DFT results

GaSBr in Pca21, #29 by DFT-PBE -> calculated energy band gap 2.73 eV
BiLaBa2O6 in Fm-3m, #225 by DFT-HSE06 -> calculated energy band gap 3.98 eV [measured: BiLaBa2O6 (phase not stated): optical gap = 1.77 eV (powder, square-root (indirect-type) extrapolation, diffuse reflectance)]
InCd2LiSe4 in I-42m, #121 by r2SCAN+rVV10 -> calculated energy band gap 1.62 eV
Be3Na2KSb3 in P-6m2, #187 by HSEsol -> calculated energy band gap 1.36 eV
AlLaAg2S4 in I-42m, #121 by r2SCAN+rVV10 -> calculated energy band gap 0.70 eV
ScSmRb2Se4 in R-3m, #166 by DFT-HSE06 (remark: 4f levels left out) -> calculated energy band gap 2.42 eV
RuSr2H6 in Fm-3m, #225 by DFT-r2SCAN -> calculated energy band gap 2.57 eV
TiPbBa2O6 in P4/mmm, #123 by DFT-HSE06 -> calculated energy band gap 1.09 eV
SrGe2O5 in C2/c, #15 by DFT-HSE06 -> calculated energy band gap 4.35 eV
WCrSr2O6 double perovskite in I4/m, #87 by DFT-HSE06 -> calculated energy band gap 0.00 eV
Th3NaPSe5 in Pmn21, #31 by DFT-HSE06 -> calculated energy band gap 0.62 eV
Tl4Na2SCl4 in P4/mnc, #128 by DD-r2SCANH with spin-orbit coupling -> calculated energy band gap 2.27 eV